Formula & Symmetry & System & Functional & Calculated largest eigenvalue gap in the neighborhood of the Fermi level [eV] & Calculated E$_{LUMO}$ − E$_{HOMO}$ [eV] & experimental value \\
\hline
AlPO4 & I-4 & B substituting for Al, 1 in 5 & HSE06@PBE & 7.817 & 7.817 & undoped AlPO4 (phase not stated): optical gap = 8.1 eV \\